DFT results

## Nb₅Pd (P4/mmm, tetragonal)
PBEsol results
density of states N(E) averaged over approximately EF ± 0.4 eV: 1.037 states/eV per atom

## NdYGa₄Sb₂ (P4/mmm, tetragonal), (1,1) superlattice
PBEsol results
remark: doubtful: the cells may be in different spin or electronic states, so their differences needn't come from the stated change
density of states N(E) averaged over approximately EF ± 0.4 eV: 1.338 states/eV per atom
spin polarization near the Fermi level: 69.22 %

## Sc₈FeRuCo₂ (P422, tetragonal), (1,1) superlattice
HSE06 results
density of states N(E) averaged over approximately EF ± 0.4 eV: 0.691 states/eV per atom

## Zr₂Ti₂IrCu (P4/mmm, tetragonal), (1,1) superlattice
TM results
density of states N(E) averaged over approximately EF ± 0.4 eV: 0.688 states/eV per atom